First-principles data

With SCAN+rVV10, we obtain for Ti12Hf3In (#44) (remark: doubtful: it includes the strain energy of another functional's geometry) an energy of mixing from Ti3In and Ti3Hf in the P63/mmc structure of 23.93 meV/atom.
Calculations on TaSnSe4 (C2/m) with r2SCAN+D3(BJ) yield a mean spacing of the layers of 6.059 Å.
With r2SCAN, we obtain for a Ge-for-Sn substitution (Ge_Sn) in Sn6SiO8 (#216) (16.7% Ge) a theoretical widest gap near the Fermi level of 1.879 eV and a theoretical gap between filled and empty levels of 1.879 eV.
Calculations on a (100) film of NbPd8 (about 8 Å thick ({110} on the underlying cubic axes), with Pt for the outermost Pd) with rMS-RPBEl yield a density of states within about 0.2 eV of the Fermi level of 1.228 states/eV per atom.